Simulation summary

Q: What does r²SCAN give for rhombohedral Sc2CSe (#160)?
A: The atomic volume is 21.3 Å3/atom.

Q: What does r²SCAN give for hexagonal La3IrPd2Sn3 (#189)?
A: The atomic volume is 23.7 Å3/atom.

Task: estimate the r²SCAN result for the (10-10) face of rhombohedral Y2NO (#166) (9.8 Å thick layer).
Answer: mean distance to the closest neighbouring atom 2.274 Å, geometric slab thickness excluding atomic radii 8.870 Å and closest atom–atom distance 2.090 Å

Task: estimate the r²SCAN result for a Pt substitutional on Al in beta-Mn-type Mo3Al2C (Pt doping level: 6.25%) (remark: doubtful: the cells may differ in a second way, such as a distortion that only some of them made, so their differences needn't come from the stated change).
Answer: near-Fermi-level density of states (DOS, window half-width ≈ 0.4 eV) 0.595 states/eV per atom

Task: estimate the r²SCAN result for a neutral Ba interstitial in BaCaPd10 (Pmmm) (24-atom cell).
Answer: near-Fermi-level density of states (DOS, window half-width ≈ 0.4 eV) 0.734 states/eV per atom

Task: estimate the r²SCAN+SOC result for a vanadium substitutional on Ta (site 2 of 2) in rhombohedral Ta4TiC5 (#166) (1 in every 16 substituted).
Answer: near-Fermi-level density of states (DOS, window half-width ≈ 0.4 eV) 0.313 states/eV per atom

Task: estimate the mTASK result for a neutral Mg antisite on the vanadium site in monoclinic Mg2VO3 (#12) (48-atom simulation cell).
Answer: largest local spin magnetic moment μ_spin 2.692 μ_B

Q: What does HSE06 give for the (110) face of cubic MgYPdAu (#216) (7.2 Å thick layer)?
A: The theoretical E_gap is 0.00 eV.